Simulation summary

HSE06 predicts that PtNd2BaO5 (100) (space group P4/mbm) (Nd-terminated, with 2 O beneath, from the bulk band edges) (remark: 4f levels left out) has an E_vac − E_VBM of 4.06 eV. r²SCAN+U predicts that the (110) surface of spinel ZnFe2O4 (space group Fd-3m) (ending in half a plane of O over half a plane of Fe, half a plane of O and ZnFeO2, from the bulk band edges) has an E_vac − E_VBM of 6.53 eV.